Relaxed structures from a DFT study of interstitial Hf at the 30° Shockley partial in Si (Fd-3m)

They can include metastable forms and reference structures, such as a clean host or a free molecule. Learned potentials proposed many of the starting structures, and made any amorphous part.

The defect in the dipole's cell (HfSi576, charge +2), relaxed in r2SCAN:
577
Lattice="20.5541 -18.8822 0.9265 19.5229 18.8822 -0.7957 0 0 15.3992" pbc="T T T"
Si 11.994 9.034 -0.32
Si 27.567 9.819 -0.267
Si 25.378 6.67 -0.17
Si 25.362 9.019 -0.182
Si 14.236 9.806 -0.205
Si 14.272 12.174 -0.185
Si 16.547 3.533 -0.081
Si 23.216 3.532 -0.06
Si 16.499 5.889 -0.149
Si 23.169 5.884 -0.119
Si 18.724 6.666 -0.119
Si 18.71 9.022 -0.136
Si 20.933 9.805 -0.132
Si 20.946 12.161 -0.105
Si 16.517 12.946 -0.114
Si 23.165 12.948 -0.131
Si 23.201 15.304 -0.066
Si 21.01 2.741 -0.038
Si 16.614 15.301 -0.017
Si 18.841 16.106 -0.005
Si 12.378 -0.411 0.141
Si 18.906 -0.398 0.088
Si 14.549 0.391 0.071
Si 21.11 0.388 0.072
Si 12.42 -2.779 0.266
Si 25.71 -2.739 0.291
Si 28.07 -6.673 0.415
Si 10.288 -6.037 0.433
Si 10.284 -3.728 0.435
Si 30.318 -5.888 0.506
Si 30.26 -3.51 0.49
Si 8.05 -6.73 0.554
Si 5.883 -2.774 0.67
Si 32.606 -2.741 0.831
Si 5.957 -0.392 0.846
Si 3.793 0.41 0.936
Si 39.568 -0.408 1.06
Si 37.38 0.408 1.113
Si 32.753 -0.357 1.248
Si 4.068 2.765 1.159
Si 6.335 3.53 1.242
Si 6.376 5.894 1.319
Si 33.101 3.617 1.429
Si 33.13 5.955 1.472
Si 8.625 6.645 1.52
Si 30.894 2.881 1.649
Si 28.698 6.705 1.602
Si 28.688 9.046 1.627
Si 10.874 9.831 1.581
Si 9.188 -0.625 1.715
Si 10.949 2.696 1.681
Si 13.135 5.882 1.681
Si 26.499 5.899 1.745
Si 15.361 9.029 1.735
Si 13.172 3.518 1.764
Si 26.533 3.547 1.806
Si 19.84 5.881 1.815
Si 15.366 6.667 1.76
Si 22.057 6.664 1.807
Si 22.039 9.016 1.79
Si 17.594 9.804 1.786
Si 24.255 9.798 1.752
Si 24.258 12.146 1.776
Si 17.618 12.162 1.814
Si 19.847 12.949 1.83
Si 17.674 2.745 1.868
Si 24.335 2.747 1.868
Si 19.89 3.527 1.876
Si 19.913 15.305 1.91
Si 22.132 16.106 1.888
Si 15.591 -0.399 2.045
Si 22.238 -0.401 2.003
Si 28.792 -0.368 1.989
Si 11.246 0.369 2.038
Si 17.796 0.392 2.01
Si 24.433 0.395 1.986
Si 17.972 -16.108 2.089
Si 20.198 -15.315 2.072
Si 20.241 -12.959 2.147
Si 20.159 -3.538 2.12
Si 15.719 -2.753 2.13
Si 22.372 -2.752 2.134
Si 15.82 -12.157 2.198
Si 22.471 -12.178 2.166
Si 15.818 -9.808 2.226
Si 22.482 -9.819 2.197
Si 18.034 -9.027 2.191
Si 24.714 -9.043 2.247
Si 18.008 -6.674 2.18
Si 24.696 -6.682 2.228
Si 13.568 -5.907 2.241
Si 20.224 -5.892 2.173
Si 13.522 -3.554 2.192
Si 26.875 -3.534 2.236
Si 11.385 -9.07 2.343
Si 26.928 -5.895 2.312
Si 9.172 -2.885 2.327
Si 29.091 -2.689 2.333
Si 30.849 0.632 2.284
Si 29.197 -9.855 2.406
Si 11.374 -6.73 2.368
Si 31.449 -6.67 2.477
Si 6.946 -5.959 2.499
Si 6.965 -3.62 2.545
Si 33.697 -5.915 2.648
Si 7.26 0.366 2.695
Si 33.765 -3.55 2.76
Si 36.034 -2.768 2.81
Si 2.727 -0.407 2.855
Si 0.538 0.403 2.903
Si 36.288 -0.414 3.014
Si 34.122 0.392 3.099
Si 7.479 2.706 3.15
Si 34.197 2.774 3.293
Si 32.023 6.719 3.418
Si 9.748 3.433 3.538
Si 29.781 3.72 3.546
Si 9.752 5.825 3.479
Si 29.784 6.028 3.543
Si 11.993 9.029 3.536
Si 11.987 6.648 3.58
Si 14.23 9.813 3.645
Si 27.583 9.805 3.582
Si 14.314 2.739 3.732
Si 27.644 2.773 3.73
Si 16.494 5.884 3.702
Si 23.178 5.885 3.73
Si 18.72 6.663 3.733
Si 25.388 6.676 3.678
Si 18.71 9.019 3.713
Si 25.368 9.025 3.667
Si 20.934 9.804 3.719
Si 14.259 12.184 3.669
Si 20.953 12.161 3.743
Si 23.175 12.948 3.717
Si 16.501 12.951 3.736
Si 21.017 2.744 3.811
Si 16.54 3.526 3.772
Si 23.224 3.533 3.789
Si 16.555 15.309 3.819
Si 23.229 15.306 3.783
Si 18.796 16.108 3.835
Si 18.939 -0.395 3.932
Si 25.507 -0.398 3.942
Si 21.138 0.392 3.922
Si 27.677 0.408 3.889
Si 21.282 -16.112 3.99
Si 16.886 -15.311 4.034
Si 23.523 -15.32 4.018
Si 19.042 -2.749 4.034
Si 12.225 -0.428 4.049
Si 14.437 0.388 3.954
Si 16.916 -12.954 4.104
Si 23.576 -12.961 4.094
Si 19.137 -12.171 4.08
Si 19.141 -9.815 4.112
Si 21.365 -9.034 4.118
Si 21.341 -6.678 4.106
Si 16.898 -5.892 4.106
Si 23.566 -5.899 4.137
Si 16.838 -3.54 4.056
Si 23.506 -3.544 4.075
Si 12.413 -2.774 4.123
Si 25.724 -2.745 4.122
Si 25.818 -12.188 4.161
Si 12.506 -9.832 4.241
Si 25.839 -9.821 4.185
Si 14.711 -9.029 4.161
Si 14.689 -6.68 4.155
Si 28.079 -9.043 4.303
Si 28.083 -6.664 4.26
Si 10.245 -5.917 4.29
Si 10.225 -3.556 4.299
Si 30.333 -3.46 4.303
Si 8.048 -6.73 4.405
Si 30.32 -5.846 4.355
Si 5.929 -2.794 4.515
Si 6.14 -0.431 4.634
Si 32.615 -2.729 4.653
Si 3.935 0.393 4.738
Si 30.923 0.616 4.738
Si 39.499 -0.407 4.94
Si 32.981 -0.4 4.991
Si 37.307 0.403 5
Si 4.088 2.757 4.998
Si 6.35 3.521 5.075
Si 33.13 3.618 5.242
Si 6.385 5.889 5.16
Si 33.14 5.956 5.315
Si 30.93 2.872 5.372
Si 8.63 6.646 5.365
Si 10.871 9.842 5.431
Si 10.921 2.682 5.547
Si 13.125 5.872 5.537
Si 28.693 6.723 5.507
Si 28.687 9.059 5.505
Si 13.156 3.503 5.62
Si 26.496 5.904 5.601
Si 15.359 6.661 5.609
Si 15.358 9.024 5.58
Si 22.04 9.015 5.64
Si 17.592 9.802 5.632
Si 24.255 9.794 5.604
Si 24.254 12.142 5.631
Si 28.982 -0.354 5.729
Si 17.68 2.747 5.716
Si 24.336 2.749 5.721
Si 19.896 3.528 5.725
Si 26.532 3.553 5.651
Si 19.844 5.882 5.664
Si 22.06 6.663 5.655
Si 17.619 12.161 5.655
Si 19.848 12.95 5.673
Si 19.903 15.307 5.739
Si 22.131 16.108 5.72
Si 17.823 0.395 5.839
Si 17.96 -16.112 5.943
Si 20.188 -15.315 5.927
Si 15.627 -0.399 5.854
Si 22.236 -0.4 5.872
Si 24.43 0.397 5.859
Si 20.236 -12.958 5.999
Si 15.827 -12.151 6.044
Si 22.467 -12.173 6.018
Si 22.483 -9.814 6.047
Si 18.036 -9.024 6.042
Si 18.008 -6.672 6.034
Si 20.224 -5.89 6.025
Si 13.529 -3.555 6.042
Si 20.161 -3.537 5.969
Si 15.725 -2.753 5.973
Si 22.374 -2.753 5.978
Si 11.088 0.349 5.988
Si 15.821 -9.803 6.076
Si 24.717 -9.035 6.097
Si 24.706 -6.672 6.075
Si 13.574 -5.908 6.084
Si 26.901 -3.514 6.072
Si 29.135 -2.688 6.147
Si 11.386 -9.066 6.17
Si 11.378 -6.73 6.171
Si 26.939 -5.88 6.153
Si 29.199 -9.853 6.254
Si 31.443 -6.658 6.32
Si 9.147 -2.875 6.306
Si 6.94 -5.964 6.354
Si 6.949 -3.626 6.426
Si 33.691 -5.905 6.51
Si 33.741 -3.54 6.582
Si 2.789 -0.405 6.646
Si 7.093 0.395 6.65
Si 36.002 -2.766 6.674
Si 0.599 0.402 6.703
Si 36.178 -0.403 6.911
Si 9.142 -0.623 6.961
Si 33.982 0.432 6.982
Si 7.449 2.725 7.021
Si 34.169 2.792 7.146
Si 9.745 5.833 7.333
Si 32.028 6.722 7.262
Si 9.732 3.444 7.394
Si 29.844 3.552 7.375
Si 29.83 5.911 7.385
Si 11.982 6.654 7.432
Si 11.99 9.036 7.384
Si 27.569 9.82 7.437
Si 25.382 6.668 7.534
Si 25.364 9.017 7.52
Si 14.234 9.803 7.493
Si 14.271 12.168 7.502
Si 14.328 2.738 7.578
Si 27.655 2.774 7.566
Si 16.546 3.534 7.619
Si 23.223 3.531 7.64
Si 16.498 5.891 7.55
Si 23.172 5.883 7.583
Si 18.724 6.668 7.581
Si 18.709 9.024 7.562
Si 20.932 9.806 7.568
Si 20.944 12.162 7.594
Si 16.511 12.948 7.58
Si 23.163 12.948 7.568
Si 16.577 15.306 7.649
Si 23.198 15.304 7.632
Si 27.837 0.432 7.66
Si 21.016 2.741 7.664
Si 18.817 16.107 7.678
Si 21.297 -16.113 7.83
Si 12.376 -0.411 7.842
Si 18.917 -0.395 7.795
Si 25.629 -0.391 7.753
Si 14.546 0.391 7.772
Si 21.125 0.389 7.783
Si 16.871 -15.31 7.887
Si 23.536 -15.321 7.857
Si 23.582 -12.962 7.936
Si 19.135 -12.17 7.932
Si 16.833 -3.535 7.907
Si 23.513 -3.536 7.915
Si 19.04 -2.748 7.883
Si 16.913 -12.953 7.955
Si 25.825 -12.192 8.005
Si 19.144 -9.813 7.962
Si 25.842 -9.823 8.031
Si 14.706 -9.03 8.011
Si 21.368 -9.03 7.969
Si 14.68 -6.681 8.008
Si 21.349 -6.674 7.955
Si 16.89 -5.889 7.958
Si 23.575 -5.892 7.983
Si 12.42 -2.778 7.967
Si 25.733 -2.74 7.95
Si 12.493 -9.815 8.09
Si 28.08 -9.04 8.15
Si 28.081 -6.66 8.105
Si 10.289 -6.037 8.135
Si 10.284 -3.728 8.137
Si 30.315 -5.835 8.205
Si 30.307 -3.446 8.155
Si 8.05 -6.73 8.256
Si 5.882 -2.774 8.369
Si 32.583 -2.723 8.486
Si 5.953 -0.392 8.546
Si 3.789 0.411 8.635
Si 39.582 -0.409 8.75
Si 37.4 0.403 8.784
Si 32.84 -0.386 8.891
Si 4.067 2.766 8.859
Si 6.335 3.532 8.942
Si 6.377 5.898 9.018
Si 33.117 3.624 9.106
Si 33.136 5.96 9.166
Si 8.626 6.651 9.22
Si 30.914 2.879 9.337
Si 28.702 6.711 9.313
Si 28.69 9.051 9.334
Si 10.872 9.849 9.283
Si 9.185 -0.625 9.416
Si 10.948 2.696 9.381
Si 13.135 5.882 9.381
Si 26.507 5.894 9.448
Si 15.36 9.03 9.434
Si 13.171 3.518 9.464
Si 26.548 3.539 9.504
Si 19.841 5.881 9.515
Si 15.366 6.668 9.46
Si 22.057 6.664 9.506
Si 22.039 9.016 9.49
Si 17.593 9.807 9.484
Si 24.254 9.798 9.453
Si 24.257 12.147 9.475
Si 17.616 12.166 9.509
Si 19.844 12.952 9.528
Si 17.675 2.746 9.567
Si 24.35 2.747 9.566
Si 19.892 3.527 9.575
Si 19.898 15.308 9.597
Si 22.122 16.107 9.582
Si 15.592 -0.399 9.745
Si 22.29 -0.396 9.702
Si 28.842 -0.354 9.665
Si 11.244 0.369 9.738
Si 17.796 0.393 9.71
Si 24.506 0.397 9.677
Si 17.979 -16.11 9.778
Si 20.202 -15.314 9.769
Si 20.244 -12.957 9.845
Si 20.167 -3.533 9.816
Si 15.72 -2.753 9.83
Si 22.382 -2.749 9.82
Si 15.826 -12.151 9.895
Si 22.473 -12.175 9.865
Si 15.822 -9.803 9.925
Si 22.485 -9.816 9.896
Si 18.038 -9.022 9.889
Si 24.718 -9.037 9.944
Si 18.012 -6.67 9.879
Si 24.704 -6.676 9.924
Si 13.569 -5.906 9.942
Si 20.229 -5.887 9.871
Si 13.524 -3.553 9.893
Si 26.87 -3.524 9.909
Si 30.937 0.605 9.875
Si 11.387 -9.067 10.046
Si 26.935 -5.884 10.001
Si 9.17 -2.885 10.027
Si 29.076 -2.68 9.994
Si 29.199 -9.846 10.103
Si 11.375 -6.729 10.07
Si 31.446 -6.644 10.164
Si 6.945 -5.959 10.2
Si 6.963 -3.62 10.245
Si 33.708 -5.934 10.347
Si 33.782 -3.573 10.343
Si 7.257 0.366 10.395
Si 36.043 -2.775 10.512
Si 2.724 -0.406 10.556
Si 0.535 0.403 10.604
Si 36.347 -0.423 10.702
Si 34.212 0.438 10.658
Si 7.478 2.707 10.849
Si 34.218 2.801 10.975
Si 32.03 6.715 11.116
Si 9.748 3.435 11.237
Si 29.797 3.702 11.239
Si 9.752 5.827 11.177
Si 29.796 6.014 11.245
Si 11.994 9.032 11.23
Si 11.987 6.65 11.278
Si 14.233 9.81 11.348
Si 27.582 9.806 11.285
Si 14.315 2.738 11.43
Si 27.657 2.775 11.438
Si 16.494 5.884 11.401
Si 23.179 5.883 11.428
Si 18.72 6.665 11.431
Si 25.39 6.673 11.377
Si 18.709 9.021 11.411
Si 25.368 9.023 11.367
Si 20.933 9.806 11.417
Si 14.267 12.181 11.367
Si 20.951 12.163 11.442
Si 16.508 12.949 11.44
Si 23.172 12.95 11.416
Si 21.021 2.743 11.508
Si 16.54 3.527 11.471
Si 23.228 3.53 11.485
Si 16.568 15.306 11.519
Si 23.222 15.307 11.478
Si 18.805 16.107 11.538
Si 18.948 -0.395 11.624
Si 21.152 0.391 11.608
Si 27.788 0.411 11.621
Si 21.282 -16.111 11.689
Si 16.906 -15.3 11.727
Si 23.525 -15.317 11.718
Si 19.047 -2.748 11.731
Si 12.223 -0.428 11.748
Si 25.579 -0.379 11.662
Si 14.435 0.388 11.652
Si 23.579 -12.956 11.793
Si 16.924 -12.946 11.802
Si 19.143 -12.166 11.779
Si 19.144 -9.81 11.811
Si 21.369 -9.03 11.817
Si 21.344 -6.674 11.805
Si 16.899 -5.892 11.805
Si 23.571 -5.895 11.832
Si 16.841 -3.539 11.755
Si 23.498 -3.538 11.77
Si 12.413 -2.775 11.823
Si 25.713 -2.731 11.787
Si 25.823 -12.18 11.86
Si 12.509 -9.835 11.942
Si 25.847 -9.809 11.883
Si 14.712 -9.029 11.861
Si 14.69 -6.68 11.855
Si 28.091 -9.023 12
Si 28.103 -6.633 11.95
Si 10.244 -5.917 11.991
Si 10.224 -3.555 11.999
Si 30.289 -3.372 11.968
Si 8.047 -6.729 12.107
Si 30.348 -5.787 12.054
Si 5.923 -2.793 12.212
Si 32.838 -2.787 12.327
Si 6.137 -0.43 12.334
Si 31.008 0.548 12.299
Si 3.931 0.394 12.44
Si 39.501 -0.407 12.649
Si 33.211 -0.323 12.603
Si 37.308 0.407 12.705
Si 4.088 2.758 12.698
Si 6.35 3.522 12.775
Si 33.121 3.586 12.933
Si 6.387 5.892 12.859
Si 33.133 5.934 13.014
Si 30.923 2.799 13.058
Si 8.632 6.65 13.063
Si 10.877 9.845 13.125
Si 10.921 2.682 13.245
Si 13.126 5.871 13.234
Si 28.695 6.712 13.204
Si 28.688 9.052 13.203
Si 13.156 3.502 13.318
Si 26.495 5.9 13.3
Si 15.36 6.66 13.31
Si 15.36 9.023 13.283
Si 22.038 9.015 13.338
Si 17.593 9.801 13.333
Si 24.253 9.796 13.302
Si 24.253 12.144 13.329
Si 17.68 2.746 13.413
Si 24.333 2.749 13.422
Si 19.895 3.528 13.421
Si 26.529 3.548 13.353
Si 19.843 5.882 13.362
Si 22.059 6.663 13.351
Si 17.623 12.16 13.359
Si 19.85 12.95 13.375
Si 19.909 15.307 13.443
Si 22.134 16.108 13.422
Si 15.627 -0.4 13.549
Si 17.822 0.394 13.53
Si 17.96 -16.109 13.643
Si 20.19 -15.315 13.628
Si 22.234 -0.401 13.562
Si 29.028 -0.319 13.605
Si 24.429 0.397 13.55
Si 20.237 -12.958 13.699
Si 15.821 -12.164 13.742
Si 22.468 -12.173 13.718
Si 22.482 -9.814 13.746
Si 18.033 -9.029 13.741
Si 18.006 -6.676 13.733
Si 20.223 -5.893 13.724
Si 13.529 -3.557 13.741
Si 20.16 -3.538 13.67
Si 15.725 -2.754 13.671
Si 22.373 -2.752 13.679
Si 11.089 0.349 13.687
Si 15.817 -9.813 13.776
Si 24.717 -9.038 13.796
Si 24.697 -6.676 13.775
Si 13.573 -5.909 13.784
Si 26.783 -3.543 13.771
Si 29.008 -2.766 13.837
Si 29.202 -9.846 13.95
Si 11.386 -9.07 13.87
Si 11.377 -6.733 13.87
Si 26.941 -5.903 13.852
Si 31.453 -6.649 14.006
Si 9.145 -2.875 14.004
Hf 31.386 -1.582 14.011
Si 6.939 -5.962 14.054
Si 6.946 -3.624 14.124
Si 33.7 -5.911 14.214
Si 33.85 -3.544 14.314
Si 7.094 0.395 14.348
Si 36.077 -2.762 14.412
Si 2.785 -0.405 14.351
Si 0.594 0.402 14.413
Si 36.182 -0.404 14.629
Si 9.143 -0.622 14.66
Si 33.976 0.439 14.739
Si 7.45 2.726 14.719
Si 34.154 2.805 14.861
Si 9.745 5.833 15.031
Si 32.022 6.705 14.961
Si 9.733 3.444 15.093
Si 29.836 3.51 15.068
Si 29.827 5.882 15.077
Si 11.983 6.652 15.128
Si 14.328 2.738 15.276
Si 27.635 2.764 15.274
Si 27.741 0.417 15.429
Si 21.295 -16.113 15.533
Si 25.552 -0.396 15.478
Si 16.869 -15.317 15.59
Si 23.535 -15.322 15.558
Si 23.581 -12.964 15.637
Si 19.132 -12.175 15.632
Si 16.831 -3.538 15.606
Si 23.494 -3.544 15.627
Si 19.037 -2.751 15.584
Si 16.907 -12.958 15.657
Si 25.824 -12.196 15.705
Si 19.14 -9.818 15.662
Si 25.838 -9.827 15.732
Si 14.702 -9.038 15.711
Si 21.365 -9.035 15.669
Si 14.677 -6.686 15.706
Si 21.342 -6.679 15.655
Si 16.887 -5.893 15.657
Si 23.569 -5.899 15.687
Si 12.489 -9.827 15.788
Si 28.078 -9.052 15.851
